Crystal	Symmetry	Case	Method	Result
C₂N₂S₃	Pnma	at 4 GPa	HSE06+D3	longest distance from S to its first shell of neighbours 2.039 Å; change in volume -21.51 %
ZrRuCoGe	P4̄3m	-	TM	density of states within about 0.4 eV of the Fermi level 0.283 states/eV per atom; spin polarisation near the Fermi level 79.54 %; largest spin moment on one atom 1.067 μB